According to LDA, Ga2AlP3 in P3m1 has a harmonic mean of the directional hole effective masses of 0.236 mₑ.
According to PBE, Mn2YO4 in C2/c, no. 15 (ε_biax = -1% in the (001) plane) (remark: not the ground state; doubtful) has a harmonic mean of the directional hole effective masses of 2.062 mₑ.